Computed values

[GGA-PBEsol] trigonal cesium rubidium sodium arsenide (Cs3RbNa2As2) (P3m1): cell volume per atom = 38 Å³ per atom
[PET-MAD-S 1.6 (machine-learned potential)] tetragonal francium lithium mercury selenide (FrLiHgSe2) (I-4m2): cell volume per atom = 30 Å³ per atom
[GGA-PBEsol] tetragonal strontium bismuth oxide (Sr4Bi2O) (I4/mmm): cell volume per atom = 31 Å³ per atom
[GGA-PBEsol] cubic intermetallic WCrFeAl (F-43m): cell volume per atom = 13 Å³ per atom
[GFN1-xTB (tight binding)] monoclinic Ti2Se5S (Pm): cell volume per atom = 18 Å³ per atom
[GGA-PBEsol] orthorhombic Mg2Mn2TeSe3 (Fmm2) (remark: not the ground state): cell volume per atom = 27 Å³ per atom
[PET-OMat-S (machine-learned potential)] monoclinic tantalum niobium nitride (Ta5Nb3N6) (C2/m): cell volume per atom = 12 Å³ per atom
[HSE] tetragonal magnesium cadmium sulfide (Mg2Cd3S5) (I-4m2): cell volume per atom = 24 Å³ per atom